First-principles data

With DD-r2SCANH with spin-orbit coupling, we obtain for sodium orthogermanate (Na4GeO4) (P-1) an excess of the smallest direct bandgap over the fundamental bandgap at the DD-r2SCANH level of 0.09 eV.